According to PBEsol on HSE06 geometries, O_i-Zr_Hf in polar orthorhombic hafnium dioxide (Pca2_1) (charge +1, spin 1/2, about C1 symmetry, nucleus: O with 2 Hf at 2.04 to 2.15 Å and 1 Zr at 2.18 Å, 2.44 Å from the atom with the most spin) (remark: this charge is never the stable one; the electron may be partly the host's own) has an isotropic ¹⁷O hyperfine coupling a of -3.83 MHz, an axial ¹⁷O hyperfine coupling b (A∥ = a + 2b) of -11.3 MHz, a quadrupole coupling eQVzz/h of ¹⁷O of 0.98 MHz and a net spin on the atom (in its Voronoi cell) of 0.072 electrons.
At the LAK on r²SCAN geometries level, a Zn atom (neighbours O at 1.94, 1.95, 1.97 and 2.06 Å; nearest metal In at 3.06 Å; 2.56 Å from the defect) at an O vacancy with one H 2.1 Å away (charge 0; as H on metal; the missing O was bonded to 2 In, 1 Ga and 1 Zn; the metals nearest to the vacant site are In at 1.7 Å, In at 1.8 Å, Ga at 2.5 Å, Zn at 2.6 Å and Zn at 3.2 Å) in amorphous In-Ga-Zn oxide (In:Ga:Zn = 2:1:3) (remark: a learned potential made the glass; this form is never the stable one in HSE06) shows a net s spin on the atom (in its PAW sphere) of -0.002 electrons, a net p spin on the atom (in its PAW sphere) of -0.002 electrons and a net d spin on the atom (in its PAW sphere) of 0.005 electrons.